LiCN (Pnma); HISS; computed maximum gap around the Fermi energy: 8.303 eV; computed HOMO-LUMO gap: 8.303 eV
K2CdSbH (P21/m); HSEsol; computed minimum direct band gap: 1.475 eV
ZrSnTe4 (P2/m), 2D slab, 2L; HSE06+D3(BJ) (remark: doubtful: the cells may differ in a second way, such as a distortion that only some of them made, so their differences needn't come from the stated change); mean density of states in a window of roughly ±0.2 eV centred on E_F: 0.193 states/eV per atom
Na3Sr3Sb2Bi(10-10) surface (P-62m), 14.2-Å-thick slab; r2SCAN+D4; surface energy σ: 0.70 J/m^2